DFT results

## HZO (HfZrO<sub>4</sub>) (Pc), gallium-nitrogen pair (Ga<sub>Hf</sub>–N<sub>O</sub>), polar orthorhombic phase, Hf and Zr in alternate (001) planes, charge -1, spin 1/2, on the O site with 2 Hf and 1 Zr at a mean 2.11 Å, about C1 symmetry, nucleus: O with 2 Zr at 2.05 to 2.15 Å and 1 Hf at 2.13 Å, 2.86 Å from the atom with the most spin
DD-PBE0 on HSE06 geometries results
remark: this charge is never the stable one
¹⁷O isotropic hyperfine coupling constant: -8.25 MHz
anisotropic ¹⁷O hyperfine coupling constant b (A∥ = a + 2b): -3.69 MHz
¹⁷O quadrupole coupling constant: 1.80 MHz
site spin magnetisation (Voronoi-cell integration): 0.021 electrons

## monoclinic ZrO2 (P21/c), Zn on Zr's site, charge -1, spin 1/2, about C1 symmetry, nucleus: O with 3 Zr at 2.15 to 2.24 Å and 1 Zn at 2.34 Å, 2.61 Å from the atom with the most spin
PBEsol on HSE06 geometries results
remark: this charge is never the stable one
¹⁷O isotropic hyperfine coupling constant: -5.11 MHz
anisotropic ¹⁷O hyperfine coupling constant b (A∥ = a + 2b): -8.45 MHz
¹⁷O quadrupole coupling constant: -1.23 MHz
site spin magnetisation (Voronoi-cell integration): 0.053 electrons

## monoclinic hafnium oxide (P2<sub>1</sub>/c), lutetium-zirconium pair (Lu<sub>Hf</sub>–Zr<sub>Hf</sub>), charge 0, spin 1/2, about C1 symmetry, nucleus: O with 3 Hf at 2.04 to 2.20 Å, 2.69 Å from the atom with the most spin
r2SCAN on HSE06 geometries results
remark: in a test radical the isotropic part was over 25% off the all-electron value
¹⁷O isotropic hyperfine coupling constant: -14.4 MHz
anisotropic ¹⁷O hyperfine coupling constant b (A∥ = a + 2b): -13.1 MHz

## alpha-Al2O3 (R-3c), Mg on Al's site next to N on O's site, charge +1, spin 1/2, about C1 symmetry, nucleus: O with 4 Al at 1.83 to 2.00 Å, 2.44 Å from the atom with the most spin
PBEsol on HSE06 geometries results
¹⁷O isotropic hyperfine coupling constant: -3.84 MHz
anisotropic ¹⁷O hyperfine coupling constant b (A∥ = a + 2b): -9.44 MHz
¹⁷O quadrupole coupling constant: 2.42 MHz
site spin magnetisation (Voronoi-cell integration): 0.055 electrons

## MgO (Fm-3m), Al on Mg's site next to Ti on Mg's site, charge +1, spin 1, about C2v symmetry, nucleus: O with 1 Al at 1.96 Å and 5 Mg at 2.10 to 2.25 Å, 4.59 Å from the atom with the most spin, mean of 2 alike
DD-PBE0 on HSE06 geometries results
¹⁷O isotropic hyperfine coupling constant: -0.31 MHz
anisotropic ¹⁷O hyperfine coupling constant b (A∥ = a + 2b): -0.13 MHz
¹⁷O quadrupole coupling constant: -1.64 MHz
site spin magnetisation (Voronoi-cell integration): 0.001 electrons